Calculated properties

Formula  Symmetry  Functional  Cell parameter a [Å]  c lattice constant [Å]
Pd₃CoSe₆  R3̄  r2SCAN  6.368  16.84